1. a-In–Ga–Zn–O with cation ratio In:Ga:Zn = 2:1:2, O atom (neighbours In at 2.03 Å (which has 4 O), In at 2.12 Å (5 O), In at 2.25 Å (5 O), In at 2.30 Å (6 O); 1.85 Å from the defect) at an O vacancy (charge +2; the missing O was bonded to 2 In and 1 Zn; nearest metals In at 2.3 Å, In at 2.4 Å, Zn at 2.8 Å, In at 2.8 Å and In at 3.1 Å): DFT (r2SCAN) (remark: such values missed their lab check; a learned potential made the glass) NQCC C_Q for ¹⁷O -1.62 MHz, quadrupole asymmetry parameter η 0.48
2. RuH2(PF3)4* dissociation to RuH(PF3)4* + H* over the Ru/Si-terminated CsCl-type RuSi(110) slab: harmonic transition-state theory on rev-vdW-DF2 (remark: this method missed its lab check on barriers) 200 °C forward rate constant, log10(k/s⁻¹) 10.2, 300 °C forward rate constant, log10(k/s⁻¹) 10.6, 400 °C forward rate constant, log10(k/s⁻¹) 11.0, log10 k_b (s⁻¹ per site, unit coverages) at 300 °C 9.4, log10 of the reactive sticking coefficient at 300 °C -1.1
3. the gas-phase dissociative electron attachment e⁻ + TaOBr → TaO⁻ + Br: B2GP-PLYP-D3(BJ)//ωB97X-D3(BJ) (remark: not checked against measurements; a ground state's spin is unsure; spin-contaminated) thermochemical reaction threshold ΔE(0 K) 3.05 eV
4. one F atom replacing one O atom in amorphous In-Ga-Zn oxide (In:Ga:Zn atomic ratio 4:2:3), O position with an original first shell of Ga at 1.83 Å, Zn at 2.03 Å and In at 2.18 Å, E_C − E_F = 0, w.r.t. ½F2 and ½O2: DFT (r2SCAN) (remark: a learned potential made the glass; not checked against measurements; one site in one model) E_f (q = +1) -1.30 eV